Computed values

crystal  method  remark  reaction energy E_rxn, non-interacting separate adsorbates [eV]
reaction AlCpI* → AlI* + (Cp)* on Al/Co-terminated CoAl(110)  RPBE//rev-vdW-DF2  this method puts whole depositions too far uphill  0.08
decomposition HCN* → CN* + H* over MnP-structured RhSi (011), Si termination, axes b < a < c  RPBE//rev-vdW-DF2  not checked against measurements  -0.24